Simulation summary

Task: estimate the DFT (PBEsol) result for CuRuNb [I4mm].
Answer: DOS near E_F (about ±0.4 eV) 0.707 states/eV per atom

Q: What does SCAN+rVV10 give for Ir substituting for Pt in Ti2Pt2Pd [P4/mbm] (1 in 12) (remark: doubtful: it includes the strain energy of another functional's geometry)?
A: The substitutional energy is 0.32 eV.

Q: What does DFT (r2SCAN) give for Cd substituting for In in Ba2Zn4InGe3 [P-4m2] (1 in 4)?
A: The DOS near E_F (about ±0.4 eV) is 0.278 states/eV per atom.

Q: What does DFT-LDA give for Y substituting for Zr in Hf3ZrS7Te [P3m1] (1 in 4)?
A: The DOS near E_F (about ±0.4 eV) is 0.121 states/eV per atom.

Task: estimate the DFT-LDA result for Bi substituting for Mo (site 1 of 3) in Mo3VS3Te5 [P1] (1 in 6).
Answer: DOS near E_F (about ±0.4 eV) 0.510 states/eV per atom

Q: What does r2SCAN+SOC give for Ga2ZnPdLa(100) surface [I-4m2] (t_film = 4.3 Å)?
A: The DOS near E_F (about ±0.2 eV) is 0.746 states/eV per atom.

Task: estimate the DFT (PBEsol) result for Pd7Sc3(100) surface [C2/m] (t_film = 7.0 Å).
Answer: γ_surf 1.62 J/m^2

Task: estimate the DFT (PBEsol) result for HfFe2Si2(010) surface [Pbcm] (t_film = 6.9 Å) (remark: doubtful).
Answer: average nearest-neighbour interatomic distance 2.345 angstrom, extent of the slab's atomic coordinates along the surface normal 6.357 angstrom and separation of the closest pair of atoms 2.207 angstrom